First-principles data

Q: What does HSE06 give for LiAlS₂ (lithium aluminum disulfide) in P3m1, trigonal?
A: The theoretical direct gap Eg,dir is 4.342 eV and the hole eff. mass (directional harmonic avg.) is 0.741 m_e.

Task: estimate the LDA result for W₂Ti₃C₅ in P6̄m2, hexagonal.
Answer: magnetic moment per atom 0.00 μB/atom

Task: estimate the r²SCAN result for InC₃O₆H₃ in R3m, rhombohedral (remark: without LO-TO splitting).
Answer: maximum zone-center phonon frequency (no LO-TO splitting) 3114 1/cm

Q: What does LDA give for Hf2VAu in P4/mmm?
A: The N(E) within ~0.2 eV of EF is 1.132 states/eV per atom and the average Fermi velocity is 3.087 10⁵ m/s.

Q: What does OFR2 give for IrPb in Cmcm, orthorhombic?
A: The N(E) within ~0.4 eV of EF is 0.589 states/eV per atom.

Task: estimate the rev-vdW-DF2 result for MgAl₂Se₄ in R3̄m, rhombohedral.
Answer: theoretical direct gap Eg,dir 1.027 eV

Task: estimate the r²SCAN result for MgIn₂SnN₄ in I4̄2m, tetragonal (same cell size and shape as MgGa₂SnN₄) (remark: without LO-TO splitting).
Answer: maximum zone-center phonon frequency (no LO-TO splitting) 758 1/cm

Q: What does revPBE0 give for InAl₆P₆As in R3m, rhombohedral?
A: The elastic stiffness coefficient c33 is 166.8 GPa, the elastic stiffness coefficient c44 is 41.72 GPa, the Poisson's ratio (Hill) is 0.261, the empirically estimated Vickers hardness is 7.153 GPa, the isotropic aggregate VP is 7.074 km/s and the polycrystalline shear wave velocity is 4.021 km/s.

Task: estimate the PBEsol result for Ba₂SrPbTe₄ in P2/m, monoclinic.
Answer: polycrystalline shear wave velocity 1.815 km/s and Debye temperature (elastic) 178.5 K

Q: What does r²SCAN give for AgF3 in R-3c (remark: doubtful)?
A: The density ρ is 4.118 g/cm³ and the a-axis length is 5.721 angstrom.

Task: estimate the HSE06 result for Lu₂PdAg in P4/mmm, tetragonal (remark: doubtful).
Answer: N(E) within ~0.2 eV of EF 0.517 states/eV per atom and average Fermi velocity 7.245 10⁵ m/s

Task: estimate the HSE06 result for SrZrN2 in R-3m.
Answer: theoretical direct gap Eg,dir 1.739 eV